DFT results

orthorhombic CsWO2F3 (space group Imma, orthorhombic)
functional: r²SCAN
single-crystal elastic constant C44: 1.8 GPa
single-crystal elastic constant C55: 15.4 GPa
single-crystal elastic constant C66: 7.5 GPa

monoclinic Zn2(BO3)(OH) (space group P21, monoclinic)
functional: r²SCAN
single-crystal elastic constant C44: 33.7 GPa
single-crystal elastic constant C55: 27.0 GPa
single-crystal elastic constant C66: 31.1 GPa
single-crystal elastic constant C15: 12.7 GPa
single-crystal elastic constant C25: 7.7 GPa
single-crystal elastic constant C35: 23.0 GPa

triclinic Ca2(Se2O5)(SeO3) (space group P-1, triclinic)
functional: r²SCAN
single-crystal elastic constant C24: 5.7 GPa
single-crystal elastic constant C25: -3.5 GPa
single-crystal elastic constant C26: 5.8 GPa
single-crystal elastic constant C34: 4.7 GPa
single-crystal elastic constant C35: 1.2 GPa
single-crystal elastic constant C36: 3.0 GPa

monoclinic Sc3PSe2 (space group C2/m, monoclinic)
functional: r²SCAN
single-crystal elastic constant C44: 70.0 GPa
single-crystal elastic constant C55: 69.9 GPa
single-crystal elastic constant C66: 58.8 GPa
single-crystal elastic constant C15: -17.1 GPa
single-crystal elastic constant C25: 18.3 GPa
single-crystal elastic constant C35: 0.7 GPa

orthorhombic Ba3Ag4In4 (space group Immm, orthorhombic)
functional: r²SCAN
single-crystal elastic constant C44: 11.5 GPa
single-crystal elastic constant C55: 17.9 GPa
single-crystal elastic constant C66: 13.6 GPa

tetragonal CuAlGeTe4 (space group I-4, tetragonal)
functional: r2SCAN+rVV10
single-crystal elastic constant C11: 60.8 GPa
single-crystal elastic constant C12: 30.6 GPa
single-crystal elastic constant C13: 28.5 GPa
single-crystal elastic constant C33: 58.5 GPa
single-crystal elastic constant C44: 30.3 GPa
single-crystal elastic constant C66: 34.7 GPa

defect chalcopyrite HgAl2Te4
functional: r2SCAN+rVV10
single-crystal elastic constant C11: 49.2 GPa
single-crystal elastic constant C12: 21.6 GPa
single-crystal elastic constant C13: 28.1 GPa
single-crystal elastic constant C33: 49.2 GPa
single-crystal elastic constant C44: 26.9 GPa
single-crystal elastic constant C66: 23.2 GPa

Hf4TiZn5 (space group P4/mmm)
functional: r²SCAN
single-crystal elastic constant C11: 156 GPa
single-crystal elastic constant C12: 107 GPa
single-crystal elastic constant C13: 106 GPa
single-crystal elastic constant C33: 158 GPa
single-crystal elastic constant C44: 90.6 GPa
single-crystal elastic constant C66: 94.0 GPa

orthorhombic IrIn2Sn (space group Cmcm, orthorhombic)
functional: r²SCAN
single-crystal elastic constant C11: 124 GPa
single-crystal elastic constant C12: 92.2 GPa
single-crystal elastic constant C13: 82.5 GPa
single-crystal elastic constant C22: 201 GPa
single-crystal elastic constant C23: 73.0 GPa
single-crystal elastic constant C33: 113 GPa

Y5Ir (space group C2/m)
functional: r²SCAN
single-crystal elastic constant C46: -5.7 GPa

orthorhombic SrYAgSe2S (space group Cmcm, orthorhombic)
functional: r²SCAN
single-crystal elastic constant C44: 17.0 GPa
single-crystal elastic constant C55: 28.3 GPa
single-crystal elastic constant C66: 35.2 GPa

monoclinic YTaO4 (space group P21/c, monoclinic)
functional: r²SCAN
single-crystal elastic constant C11: 259 GPa
single-crystal elastic constant C12: 156 GPa
single-crystal elastic constant C13: 133 GPa
single-crystal elastic constant C22: 268 GPa
single-crystal elastic constant C23: 152 GPa
single-crystal elastic constant C33: 362 GPa